r2SCAN with HSE06 band edges predicts that a tungsten-on-tantalum substitution in β-tantalum oxide nitride has a donor level (+/0) above E_v of 2.47 eV and a donor level (+/0) below E_c of 0.65 eV. r2SCAN with HSE06 band edges predicts that a beryllium-on-aluminum substitution in tetragonal dialuminum trisulfide (on the 8e position, fractional coordinates 0, 0.25, 0.2) (remark: further charges may be stable) has an acceptor level (0/−) above E_v of 0.55 eV and an acceptor level (0/−) below E_c of 2.04 eV. r2SCAN with HSE06 band edges gives an oxygen-on-sulfur antisite defect in O5 S2 Sm2 Ti2 in No. 139 (remark: 4f levels left out) a donor level (+/0) above E_v of 0.02 eV and a donor level (+/0) below E_c of 1.95 eV. DD-RSH-CAM gives Mg on Cu's site in Tl3Cu3Ta2S8 in C2 (site 4c at 0.13 0.25 0.68) (remark: further charges may be stable) a donor level (+/0) above E_v of 2.64 eV, a donor level (+/0) below E_c of 0.46 eV, an acceptor level (0/−) above E_v of 2.94 eV and an acceptor level (0/−) below E_c of 0.16 eV. DD-RSH-CAM gives a copper-on-cadmium antisite defect in Cd1 Cu2 Sn1 Te4 in No. 121 an acceptor level (0/−) above E_v of 0.04 eV and an acceptor level (0/−) below E_c of 0.82 eV. HSE06 gives a copper monovacancy in Cu1 In2 P1 S2 in No. 119 an acceptor level (0/−) above E_v of 0.05 eV and an acceptor level (0/−) below E_c of 0.93 eV. HSE06 predicts that a strontium-on-silver substitution in Ag1 Al1 S4 Zn2 in No. 121 has a donor level (+/0) above E_v of 3.04 eV and a donor level (+/0) below E_c of 0.04 eV. DD-RSH-CAM predicts that a cerium-on-sodium substitution in B2 Be1 Na2 O5 in No. 15 has a triple donor level (3+/2+) above E_v of 1.61 eV, a triple donor level (3+/2+) below E_c of 8.03 eV, a double donor level (2+/+) above E_v of 6.79 eV, a double donor level (2+/+) below E_c of 2.85 eV, a donor level (+/0) above E_v of 7.25 eV and a donor level (+/0) below E_c of 2.39 eV. HSE06 predicts that a vanadium-on-aluminum antisite defect in aluminium orthovanadate in No. 12 (remark: further charges may be stable) has a double donor level (2+/+) above E_v of 2.04 eV, a double donor level (2+/+) below E_c of 1.83 eV, a donor level (+/0) above E_v of 2.20 eV, a donor level (+/0) below E_c of 1.67 eV, an acceptor level (0/−) above E_v of 3.07 eV and an acceptor level (0/−) below E_c of 0.80 eV. r2SCAN+rVV10 with HSE06 band edges predicts that interstitial hydrogen in Ag1 Cd2 In1 Se4 in No. 121 has a donor level (+/0) above E_v of 1.18 eV and a donor level (+/0) below E_c of 0.01 eV. r2SCAN with HSE06 band edges gives a cobalt-on-tungsten substitution in dirubidium tungstate in No. 12 a donor level (+/0) above E_v of 1.31 eV, a donor level (+/0) below E_c of 4.86 eV, an acceptor level (0/−) above E_v of 3.26 eV, an acceptor level (0/−) below E_c of 2.92 eV, a double acceptor level (−/2−) above E_v of 4.79 eV and a double acceptor level (−/2−) below E_c of 1.38 eV. HSE06 gives interstitial H in Ag2HfF6 in P-62m a transition level (+/−) above E_v of 3.53 eV and a transition level (+/−) below E_c of 1.04 eV. HSE06 predicts that interstitial hydrogen in Cd4 S1 Se3 in No. 31 has a donor level (+/0) above E_v of 1.70 eV and a donor level (+/0) below E_c of 0.02 eV. HSE06 gives a pair made of an antimony monovacancy and interstitial hydrogen in gallium(III) antimonide (remark: v_Sb–H_i(-1) can rearrange into a lower defect; v_Sb–H_i(-3) can rearrange into a lower defect; v_Sb–H_i can rearrange into a lower defect; at or just beyond a band edge in HSE06) a transition level (−/3−) above E_v of 0.81 eV and a transition level (−/3−) below E_c of -0.06 eV. r2SCAN+rVV10 with HSE06 band edges gives an arsenic-on-selenium substitution in B1 Rb1 Se3 in No. 14 (on the 4e position, fractional coordinates 0.44, 0.68, 0.68) a donor level (+/0) above E_v of 0.52 eV, a donor level (+/0) below E_c of 1.98 eV, an acceptor level (0/−) above E_v of 0.88 eV and an acceptor level (0/−) below E_c of 1.62 eV. HSE06 gives interstitial hydrogen in antimony sesquioxide in No. 56 a transition level (+/−) above E_v of 2.35 eV and a transition level (+/−) below E_c of 0.85 eV. r2SCAN+rVV10 with HSE06 band edges predicts that a fluorine-on-tellurium substitution in altaite (lead monotelluride) has a transition level (+/−) above E_v of 1.02 eV and a transition level (+/−) below E_c of 0.13 eV. HSE06 predicts that Mg vacancy in MgZnSe2 in P-4m2 (remark: further charges may be stable) has a triple donor level (3+/2+) above E_v of 0.06 eV, a triple donor level (3+/2+) below E_c of 2.88 eV, a transition level (2+/0) above E_v of 0.69 eV, a transition level (2+/0) below E_c of 2.25 eV, a transition level (0/2−) above E_v of 1.16 eV and a transition level (0/2−) below E_c of 1.78 eV. DD-RSH-CAM gives Ti on Pb's site in PbTiO3 in C2/c a double donor level (2+/+) above E_v of 2.95 eV, a double donor level (2+/+) below E_c of 1.79 eV, a donor level (+/0) above E_v of 3.44 eV, a donor level (+/0) below E_c of 1.31 eV, an acceptor level (0/−) above E_v of 3.57 eV and an acceptor level (0/−) below E_c of 1.18 eV. HSE06 predicts that a pair made of a lanthanum-on-hafnium substitution and a tantalum-on-hafnium substitution in hafnium zirconate in No. 7 (chemically ordered alloy) (remark: the host may rearrange around La_Hf–Ta_Hf(+2)) has a double donor level (2+/+) above E_v of 0.42 eV and a double donor level (2+/+) below E_c of 5.16 eV. HSE06 predicts that a magnesium-on-yttrium substitution in pyrochlore yttrium digermanate in No. 227 (remark: further charges may be stable) has a donor level (+/0) above E_v of 0.15 eV, a donor level (+/0) below E_c of 5.04 eV, an acceptor level (0/−) above E_v of 0.77 eV and an acceptor level (0/−) below E_c of 4.41 eV. r2SCAN with HSE06 band edges gives Al on Mg's site in wolframite-type MgWO4 in P2/c (remark: further charges may be stable) a donor level (+/0) above E_v of 3.98 eV and a donor level (+/0) below E_c of 0.87 eV. DD-RSH-CAM gives a nitrogen-on-oxygen substitution in Ag2 As1 O6 V1 in No. 2 (lattice site 2i, frac. coords [0.4, 0.62, 0.31]) a donor level (+/0) above E_v of 1.11 eV, a donor level (+/0) below E_c of 3.12 eV, an acceptor level (0/−) above E_v of 2.31 eV and an acceptor level (0/−) below E_c of 1.92 eV. r2SCAN+rVV10 with HSE06 band edges predicts that Hg vacancy in MgHgCd2Se4 in I-42m has a double acceptor level (−/2−) above E_v of 0.97 eV and a double acceptor level (−/2−) below E_c of 0.64 eV. HSE06 gives the oxygen self-interstitial in Mo2 O9 Zn3 in No. 11 (remark: further charges may be stable) a transition level (0/2−) above E_v of 2.34 eV and a transition level (0/2−) below E_c of 2.15 eV. HSE06 gives a tungsten monovacancy in 2H-tungsten(IV) selenide (remark: at or just beyond a band edge in HSE06) a donor level (+/0) above E_v of -0.01 eV and a donor level (+/0) below E_c of 1.45 eV. HSE06 gives a lanthanum-on-barium substitution in As2 Ba1 O6 in No. 15 a transition level (+/−) above E_v of 3.78 eV and a transition level (+/−) below E_c of 1.22 eV. r2SCAN with HSE06 band edges predicts that a fluorine-on-selenium substitution in Ag1 La3 Se7 Si1 in No. 173 (Wyckoff position 2b at (1/3, 2/3, 0.24)) has a transition level (+/−) above E_v of 1.85 eV and a transition level (+/−) below E_c of 0.51 eV. HSE06 predicts that a fluorine-on-sulfur substitution in S1 Se1 Si1 in No. 14 has a donor level (+/0) above E_v of 1.61 eV, a donor level (+/0) below E_c of 2.09 eV, an acceptor level (0/−) above E_v of 2.25 eV and an acceptor level (0/−) below E_c of 1.44 eV. r2SCAN+rVV10 with HSE06 band edges predicts that a cadmium monovacancy in Cd4 Hg1 Se5 in No. 156 (Wyckoff position 1b at (1/3, 2/3, 0.1)) has a transition level (2+/0) above E_v of 0.42 eV, a transition level (2+/0) below E_c of 0.52 eV, a transition level (0/2−) above E_v of 0.68 eV and a transition level (0/2−) below E_c of 0.26 eV. r2SCAN with HSE06 band edges gives a fluorine-on-oxygen substitution in Cd1 Cs1 O9 P3 in No. 62 (4c position, (x, y, z) = (0.36, 0.25, 0.57)) a transition level (+/−) above E_v of 4.17 eV and a transition level (+/−) below E_c of 2.25 eV. HSE06 predicts that F on S's site in Ca2AgBiS4 in Fmm2 (site 8c at 0 0.25 0.47) has a donor level (+/0) above E_v of 1.31 eV and a donor level (+/0) below E_c of 0.00 eV.